Calculated properties

Within GGA-PBE, Ti2SrBaO6 in Fm-3m, #225 (biaxially strained by +2.4% in the (001) plane, cell otherwise fixed) (remark: doubtful) is found to have a hole conductivity effective mass (directional harmonic mean) of 1.212 mₑ.
Li4ClI3 in P3m1 was studied in PBE+D3(BJ), where its hole conductivity effective mass (directional harmonic mean) equals 1.103 mₑ.
ordered SrBr0.5I1.5 in P3m1, #156 was studied in PBE+D3(BJ), where its hole conductivity effective mass (directional harmonic mean) equals 0.762 mₑ, its Hill-averaged shear modulus GH equals 6.21 GPa, its VRH-averaged elastic modulus E equals 16.07 GPa, its stiffness matrix element C11 equals 25.25 GPa and its stiffness matrix element C12 equals 9.76 GPa.
Within LAK, FeBi2ScO6 in R3, #146 is found to have a hole conductivity effective mass (directional harmonic mean) of 1.690 mₑ and a maximum atom-resolved spin moment of 4.125 μ_B.
Within GGA-PBEsol, In3ScO6 in R3, #146 (lattice fixed to that of In3GaO6) (remark: doubtful) is found to have a hole conductivity effective mass (directional harmonic mean) of 1.782 mₑ.
Within GGA-PBE, AlGaAsSb in P3m1, #156 is found to have a hole conductivity effective mass (directional harmonic mean) of 0.134 mₑ.
Within GGA-PBE, ordered Cd0.5Zn0.5S in R3m, #160 (under +1.12% shear between [11-20] and [1-100]) is found to have a hole conductivity effective mass (directional harmonic mean) of 0.384 mₑ, a strain energy of 0.227 meV/atom and a shearing stress (τ) of 0.287 GPa.
Within AM05, HfSrO3 in P4mm, #99 (remark: doubtful) is found to have a hole conductivity effective mass (directional harmonic mean) of 1.322 mₑ.
Hf2SrBaO6 in Pmm2, #25 was studied in GGA-PBEsol (remark: doubtful), where its hole conductivity effective mass (directional harmonic mean) equals 1.159 mₑ.
Within GGA-PBEsol, Ca2BVO6 in R3, #146 (remark: doubtful) is found to have a hole conductivity effective mass (directional harmonic mean) of 2.766 mₑ.
ZrHfSr2O6 in P4/mmm, #123 was studied in r²SCAN (remark: doubtful), where its hole conductivity effective mass (directional harmonic mean) equals 1.294 mₑ.
CsInO2 in P63/mmc (at 4 GPa) was studied in GGA-PBEsol, where its hole conductivity effective mass (directional harmonic mean) equals 0.863 mₑ.
Within GGA-PBE, SnGeSeTe in R3m, #160 (under biaxial strain of +0.5% in the (11-20) plane) (remark: doubtful) is found to have a hole conductivity effective mass (directional harmonic mean) of 0.157 mₑ.
Within GGA-PBE, SnPtS4 in C2/m (remark: doubtful) is found to have a hole conductivity effective mass (directional harmonic mean) of 0.594 mₑ.
Within GGA-PBEsol, Ba2ZrHfO6 in Fm-3m (remark: doubtful) is found to have a hole conductivity effective mass (directional harmonic mean) of 1.210 mₑ.
Within GGA-PBEsol, LiNa5S6 in Amm2, #38 (under biaxial strain of +1.6% in the (010) plane) is found to have a hole conductivity effective mass (directional harmonic mean) of 0.941 mₑ, a strain energy of 1.765 meV/atom and a mean in-plane stress (negative in compression) of 0.972 GPa.
Within GGA-PBEsol, ZnCdMgSe3 in P3m1, #156 (lattice fixed to that of MgCdZnS3) is found to have a hole conductivity effective mass (directional harmonic mean) of 0.309 mₑ.
Within GGA-PBE, Zn2SiO4-II (+2.4% uniaxial deformation along [001]) (remark: doubtful) is found to have a hole conductivity effective mass (directional harmonic mean) of 2.719 mₑ.
Within LDA, TiSnSi2O8 in C2 (remark: doubtful: the cells may differ in a second way, such as a distortion that only some of them made, so their differences needn't come from the stated change) is found to have a hole conductivity effective mass (directional harmonic mean) of 3.623 mₑ.
8H-ZnS (under biaxial strain of -1% in the (0001) plane) was studied in PBEsol+D3(BJ), where its hole conductivity effective mass (directional harmonic mean) equals 0.425 mₑ. Experiment gives unstrained ZnS (phase not stated) a hole mass of 0.59 m_e.
Within GGA-PBEsol, Ga2InScO6 in R3, #146 (remark: doubtful) is found to have a hole conductivity effective mass (directional harmonic mean) of 1.937 mₑ.
Within GGA-PBE, Al4P3As in Amm2 (+2% biaxial strain in the (001) plane) is found to have a hole conductivity effective mass (directional harmonic mean) of 0.299 mₑ, a strain energy of 6.209 meV/atom and a mean in-plane stress (negative in compression) of 2.296 GPa.
ordered Sn0.5Si0.5O2 in C2, #5 (under biaxial strain of -3% in the (001) plane) was studied in GGA-PBE (remark: doubtful), where its hole conductivity effective mass (directional harmonic mean) equals 6.914 mₑ.
Within mBJ, SnZrSr2O6 in Fm-3m, #225 (remark: doubtful) is found to have a hole conductivity effective mass (directional harmonic mean) of 1.473 mₑ.
delafossite AgLuO2 was studied in GGA-PBEsol (remark: doubtful), where its hole conductivity effective mass (directional harmonic mean) equals 0.697 mₑ.
Y3SiN4Br in P-43m, #215 was studied in GGA-PBE, where its hole conductivity effective mass (directional harmonic mean) equals 1.282 mₑ.
Within GGA-PBEsol, TiSr2GeO6 in Fm-3m, #225 (remark: doubtful) is found to have a hole conductivity effective mass (directional harmonic mean) of 1.048 mₑ.
Within r²SCAN, MgSiSb2O8 in Amm2 (remark: doubtful) is found to have a hole conductivity effective mass (directional harmonic mean) of 2.091 mₑ.
defect chalcopyrite Ga2CdTe4 in I-4, #82 was studied in GGA-PBEsol, where its hole conductivity effective mass (directional harmonic mean) equals 0.193 mₑ.
Within GLLB-SC, AsB3O6 in C2, #5 (+3% uniaxial deformation along [001]) (remark: doubtful) is found to have a hole conductivity effective mass (directional harmonic mean) of 3.602 mₑ.
Within r2SCAN+D3(BJ), Mo3WS6Se2 in Pm, #6 (-0.5% uniaxial deformation along [010]) is found to have a hole conductivity effective mass (directional harmonic mean) of 0.766 mₑ, a strain energy of 0.348 meV/atom and a stress along the uniaxial loading direction (positive for tension) of -1.081 GPa.
ordered CdS0.5Se0.5 in R3m, #160 was studied in r²SCAN, where its hole conductivity effective mass (directional harmonic mean) equals 0.285 mₑ.